DFT results

r2SCAN meta-GGA gives tetragonal CaGaAlS4 in P4/nbm, #125 an average volume per atom of 22 Å³/atom.
DFT (PBEsol) gives CsKAgSb in P21/m (-2.4% biaxial strain in the (001) plane) an average volume per atom of 36 Å³/atom.
DFT (PBEsol) gives orthorhombic BaInSb in Cmc21, #36 an average volume per atom of 36 Å³/atom.
r2SCAN+SOC predicts that HfNb3Ti2N6 in P3m1 has an average volume per atom of 10 Å³/atom.